First-principles data

Rh2PdSi3 (space group P21/c) | DFT (r2SCAN) | formation energy with respect to competing phases -9 meV atom⁻¹ | cohesive energy E_c 5.59 eV atom⁻¹ | electronic DOS g(E_F) 0.17 per eV per atom
Sr2Al6O11 (space group Pnnm) | hybrid DFT (HSE06) | calculated E_gap 5.93 eV
ordered MnSe₀.₅S₀.₅ (space group Pmma, no. 51) | DFT (r2SCAN) | atomic volume 23.2 A^3/atom
LaMg2MnGaP4 (space group Pnma) | r²SCAN+rVV10 | largest atom-resolved magnetic moment 3.85 μ_B | magnetization 0.00 T | energy advantage of parallel spin alignment over the best alternative arrangement -258 meV per magnetic atom
K₄NaBi₁₁Fe₁₂O₃₈ (space group F-43m, no. 216) | HSE06+D3 | atomic volume 14.3 A^3/atom
CaY₂Po₄ (space group P2/c, no. 13) | r²SCAN+rVV10 | bulk modulus K 32 GPa
K₁₂Ga₅Ge₇H₄₁ (space group Pm, no. 6) | DFT (r2SCAN) | atomic volume 15.8 A^3/atom
V₅O₆ (space group C2/m, no. 12) | DFT (r2SCAN) | formation energy per atom -2.46 eV atom⁻¹
ZrO(CO₃) (space group Pnma, no. 62) | r²SCAN+rVV10 | formation energy per atom -2.47 eV atom⁻¹
Cd3InCr8AsS15 (space group Pm) | DFT (r2SCAN) | formation energy per atom -0.95 eV atom⁻¹
Bi₈Ni₁₂O₃₇(100) slab (space group P23, no. 195) | DFT (r2SCAN) | surface formation energy 0.83 J/m^2
Y₄RhPt₆Ge₆ (space group Im-3m, no. 229) | revTPSS | ρ_calc 11.52 g/cm3 | electronic DOS g(E_F) 0.38 per eV per atom
Zn2HfGeO6 (space group P21/c) | r²SCAN+rVV10 | atomic volume 12.0 A^3/atom
Hf2ZrNi9 (space group R-3m), (01-12) surface, no spin | DFT (r2SCAN) | surface formation energy 2.43 J/m^2
Sr₃Ag₂Hg₂P₄ (space group P-3m1, no. 164) | r²SCAN+rVV10 | ρ_calc 6.49 g/cm3 | formation energy with respect to competing phases 42 meV atom⁻¹ | cohesive energy E_c 3.24 eV atom⁻¹ | electronic DOS g(E_F) 0.04 per eV per atom
Cu₂HgBeO₅ (space group P2₁/m, no. 11) | r²SCAN+rVV10 | magnetic moment 0.00 μB per atom
MgCr3Te6 (space group P-31m) | DFT (r2SCAN) | modulus of rigidity (G) 28 GPa | tensile modulus 70 GPa
Ir₂SiO₆ (space group Pnma, no. 62) | DFT (r2SCAN) | atomic volume 11.0 A^3/atom
ScFe (space group R-3m) | DFT (r2SCAN) | magnetic moment 0.82 μB per atom
TiMo2In (space group P4mm) | DFT (r2SCAN) | magnetic moment 0.00 μB per atom
YRhB₂O₆ (space group P-1, no. 2) | DFT (r2SCAN) | atomic volume 9.8 A^3/atom
CaFe2Ge2 (space group C2/m), (40-1) surface | DFT (r2SCAN) | surface formation energy 1.04 J/m^2
GaAlS₃ (space group Cc, no. 9) | hybrid DFT (HSE06) | atomic volume 22.2 A^3/atom
Mn₂ZnAs₂ (space group P4₂/nmc, no. 137) | DFT (r2SCAN) | formation energy per atom -0.35 eV atom⁻¹